DFT results

When Ti11Sb5 (space group C2, #5) is calculated with r2SCAN+SOC, the density of electronic states g(E) within roughly 0.4 eV on either side of the Fermi level is 0.945 states/eV per atom.
We ran PBEsol on Ta2CN (space group P-3m1, #164) and found that its density of electronic states g(E) within roughly 0.4 eV on either side of the Fermi level is 0.439 states/eV per atom.
We ran mBEEF on In on the Ge site (InGe) (5-fold site) in Y2TaPt4Ge3 (space group C222, #21) (site fraction 1/9) and found that its density of electronic states g(E) within roughly 0.4 eV on either side of the Fermi level is 0.549 states/eV per atom.
We ran HSE06 on Nb3Te4 (space group P63/m, #176) and found that its density of electronic states g(E) within roughly 0.4 eV on either side of the Fermi level is 0.282 states/eV per atom.
We ran HSE06 on a neutral vacant Si site (VSi) (next to 3 Hf and 3 Mo) in Hf3MoC2Si2 (space group P3m1, #156) (32 atoms/cell) and found that its density of electronic states g(E) within roughly 0.4 eV on either side of the Fermi level is 0.288 states/eV per atom.
We ran r2SCAN on Sn on the Al site (SnAl) in Y3AlC3 (space group Pmma, #51) (site fraction 1/4) and found that its density of electronic states g(E) within roughly 0.4 eV on either side of the Fermi level is 0.288 states/eV per atom.
We ran r2SCAN on Co on the Pd site (CoPd) (next to 6 Au, 2 Cr and 4 Pd) in CrPd3Au2 (space group P2/m, #10) (site fraction 1/12) and found that its density of electronic states g(E) within roughly 0.4 eV on either side of the Fermi level is 0.728 states/eV per atom, its DOS spin polarization near E_F is -7.49 %, its total spin magnetic moment of the cell is 2.546 μ_B and its highest spin magnetic moment among all atomic sites is 3.689 μ_B.
We ran r2SCAN on TiTa3V8 (space group P3m1) and found that its density of electronic states g(E) within roughly 0.4 eV on either side of the Fermi level is 1.219 states/eV per atom.
We ran TM on a neutral vacant W site (Va_W) in TiVWSi6 (space group P2, #3) (36 atoms/cell) and found that its density of electronic states g(E) within roughly 0.4 eV on either side of the Fermi level is 0.354 states/eV per atom.
We ran r2SCAN+SOC on Cu on the Zn site (CuZn) in ScAuZnIn (space group F-43m, #216) (site fraction 1/8) and found that its density of electronic states g(E) within roughly 0.4 eV on either side of the Fermi level is 0.297 states/eV per atom.
We ran rev-vdW-DF2 on Bi6Te3S5 (space group Cm, #8) and found that its density of electronic states g(E) within roughly 0.4 eV on either side of the Fermi level is 0.308 states/eV per atom.
When HfW3N2 (space group P4mm) is calculated with AM05, the density of electronic states g(E) within roughly 0.4 eV on either side of the Fermi level is 0.324 states/eV per atom.
When La4Sn2O (space group P21/m, #11) is calculated with r2SCAN, the density of electronic states g(E) within roughly 0.4 eV on either side of the Fermi level is 0.745 states/eV per atom.
We ran r2SCAN-L on Fe6Co5Pt (space group P-3m1, #164) and found that its density of electronic states g(E) within roughly 0.4 eV on either side of the Fermi level is 0.793 states/eV per atom, its DOS spin polarization near E_F is -67.44 % and its highest spin magnetic moment among all atomic sites is 2.895 μ_B.
When SrPt6Ga4 (space group P-6m2, #187) is calculated with MS1, the density of electronic states g(E) within roughly 0.4 eV on either side of the Fermi level is 0.358 states/eV per atom.
We ran r2SCAN+SOC on Y2Pd5Si2 (space group P4/mmm, #123) and found that its density of electronic states g(E) within roughly 0.4 eV on either side of the Fermi level is 0.331 states/eV per atom.
When S on the Te site (STe) (site 4 of 5) in Ti3Te5 (space group P-1, #2) (site fraction 1/20) is calculated with BEEF-vdW, the density of electronic states g(E) within roughly 0.4 eV on either side of the Fermi level is 0.751 states/eV per atom.
We ran LDA on a neutral Pt vacancy in Sc4Pt2AuAg (space group R-3m) (32-atom cell) and found that its density of electronic states g(E) within roughly 0.4 eV on either side of the Fermi level is 0.825 states/eV per atom.
We ran r2SCAN on Bi on the vanadium site (Bi_V) (site 2 of 3) in Ba5V5O14 (space group P-3m1, #164) (site fraction 1/5) and found that its density of electronic states g(E) within roughly 0.4 eV on either side of the Fermi level is 0.178 states/eV per atom and its highest spin magnetic moment among all atomic sites is 1.225 μ_B.
When NbVNi (space group Amm2, #38) is calculated with HSE03, the density of electronic states g(E) within roughly 0.4 eV on either side of the Fermi level is 0.833 states/eV per atom.
When ZrVB4 (space group P6/mmm) is calculated with r2SCAN, the density of electronic states g(E) within roughly 0.4 eV on either side of the Fermi level is 0.328 states/eV per atom.
We ran HSE06 on a neutral Zn-on-Al antisite (next to 6 Al and 6 Zn) in Zn2Al3 (space group P-3m1) (35-atom cell) and found that its density of electronic states g(E) within roughly 0.4 eV on either side of the Fermi level is 0.324 states/eV per atom.
We ran vdW-DF3-opt2 on Cu2BeGeSe3Te (space group Cm, #8) and found that its density of electronic states g(E) within roughly 0.4 eV on either side of the Fermi level is 0.217 states/eV per atom.
When a neutral vacant Pd site (VPd) (14-fold site) in YPd8Cu4 (space group C2/m, #12) (26 atoms/cell) is calculated with r2SCAN-L, the density of electronic states g(E) within roughly 0.4 eV on either side of the Fermi level is 0.773 states/eV per atom.